Computed values

the (102) tetragonal NiMgN surface (P4_2/mmc, No. 131) was studied in DFT (r2SCAN), where its work function φ equals 3.7 eV. the (111) tetragonal Sn7Ir2Ru surface (I4/mmm, No. 139) was studied in DFT (r2SCAN), where its work function φ equals 4.2 eV. the (11-3) monoclinic Ti8ScO6 surface (P2/m, No. 10) was studied in DFT (r2SCAN), where its work function φ equals 3.4 eV. the (231) orthorhombic OsErHoB6 surface (Pbam, No. 55) was studied in r²SCAN+rVV10, where its work function φ equals 4.0 eV. the (10-12) trigonal Zr3Si2C2 surface (P-3m1, No. 164) was studied in DFT-PBEsol, where its work function φ equals 3.7 eV. Within r²SCAN+rVV10, the (0001) surface of BaSn2Bi (R-3m) is found to have a work function φ of 3.5 eV. Within r²SCAN+rVV10, the (001) orthorhombic In6CuRh5 surface (Pmmn, No. 59) is found to have a work function φ of 4.7 eV. the (001) tetragonal Al2Ga3Sc surface (P4/mmm, No. 123) was studied in DFT (r2SCAN), where its work function φ equals 4.5 eV. Within DFT (r2SCAN), the (30-32) surface of Ru2Si (P-62m) is found to have a work function φ of 4.5 eV. the (211) orthorhombic Bi3LiO8 surface (Immm, No. 71) was studied in r²SCAN+rVV10, where its work function φ equals 5.6 eV. Within DFT (r2SCAN), the (103) tetragonal OsTi2 surface (I4/mmm, No. 139) is found to have a work function φ of 4.6 eV. The (001) surface of Ta4MoFe (P4/mmm) was studied in DFT (r2SCAN), where its work function φ equals 4.3 eV. The (110) surface of PdSe (P42/m) was studied in DFT (r2SCAN), where its work function φ equals 5.5 eV. Within r²SCAN+rVV10, the (210) cubic GaTc2V surface (Fm-3m, No. 225) is found to have a work function φ of 4.4 eV. Within DFT (r2SCAN), the (100) tetragonal Mn3B surface (P4_2/n, No. 86) is found to have a work function φ of 4.3 eV. In the lab, TiSi2 (Fddd) shows a work function of 4 eV. The (116) face of tetragonal titanium disilicide (TiSi2) (I4_1/amd, No. 141) was studied in DFT (r2SCAN), where its work function φ equals 4.5 eV. the (111) cubic Rh3Fe surface (Pm-3m, No. 221) was studied in DFT (r2SCAN), where its work function φ equals 4.9 eV. Within DFT (r2SCAN), the (01-11) trigonal Ru2Zr8N5 surface (P-3m1, No. 164) is found to have a work function φ of 3.4 eV. the (411) tetragonal Co4Fe4Ti surface (I4/mmm, No. 139) was studied in DFT (r2SCAN), where its work function φ equals 4.3 eV. The (017) surface of Ac3Cu4Si4 (Immm) was studied in DFT (r2SCAN), where its work function φ equals 3.4 eV. The (11-1) surface of BaIrAs2 (C2/m) was studied in DFT (r2SCAN), where its work function φ equals 3.6 eV. the (10-14) rhombohedral ReTa2N surface (R-3m, No. 166) was studied in DFT (r2SCAN), where its work function φ equals 4.2 eV. the (210) orthorhombic Mo2ScN4 surface (Pnnm, No. 58) was studied in DFT (r2SCAN), where its work function φ equals 4.8 eV. the (001) tetragonal Zr2Ge surface (I4/mcm, No. 140) was studied in DFT (r2SCAN), where its work function φ equals 4.2 eV.